Computed values

Q: What does r²SCAN give for In3Ga12Al (space group P4/mmm)?
A: The enthalpy of formation is 0.1 eV per atom.